Calculations on hexagonal Mg4AsBr4Cl (space group P-6, no. 174) with PBEsol yield a calculated band gap of 1.85 eV.

Calculations on a neutral selenium vacancy (V_{Se}) in tetragonal CsSeO4 (space group I4_1/amd, no. 141) (24-atom supercell) with PBEsol yield a mean outward NN displacement Δr around the defect of -0.753 Å and a maximum host-atom displacement of 1.028 Å.